| formula | symmetry | functional | remark | energy of mixing from MnPdGe and MnPdSi in the P-62m structure [meV/atom] |
|---|---|---|---|---|
| Mn3Pd3SiGe2 | P-62m | PBE | doubtful: it includes the strain energy of another functional's geometry | -11.84 |